Calculated properties

At the r²SCAN+rVV10 level, triclinic V3PdSb3 (space group #1) shows a highest magnetic moment on any atom of 2.01 μB, a magnetization of 0.00 T and a magnitude of the spin polarization at the Fermi level of 0.00 %.

According to HSE06 hybrid DFT, Ba2CeTaO5N (space group I4mm) has a cell volume per atom of 15.6 Å3/atom.

At the r2SCAN meta-GGA level, NaFeAlH6 (space group P312) shows a bulk modulus B_0 of 52 GPa.

At the r²SCAN+U level, triclinic CuMgNiO4 (space group #2) shows a cell volume per atom of 10.0 Å3/atom.

According to r²SCAN+rVV10, the (102) facet of tetragonal In2GeS (space group #122) has a specific surface energy of 0.67 J m⁻².

According to r2SCAN meta-GGA, the (10-14) facet of rhombohedral CaBe4CN2 (space group #166) has a specific surface energy of 0.90 J m⁻².

According to r²SCAN+U, cubic V2SiO4 (space group #227) has a decomposition energy ΔE_d (compound minus competing phases) of -34 meV atom⁻¹.

At the r2SCAN meta-GGA level, triclinic Sr2YBiSe5 (space group #2) shows an E_form of -1.77 eV atom⁻¹.